DFT results

At the r2SCAN+rVV10 shifted to the HSE06 gap level, Br5FRb2Re (space group I4mm, tetragonal) shows a RI at 589 nm (polarization ⊥ c) of 1.99 and a nc(589 nm) of 1.86.
According to r2SCAN+rVV10 shifted to the HSE06 gap, C18H30Ag6N4O18S2 (space group P-1, triclinic) has a n(589 nm) at 48° from the b axis of 1.72, a refractive index (589 nm, 46° from c) of 1.88 and a RI at 589 nm (vibration direction 31° from a) of 1.91.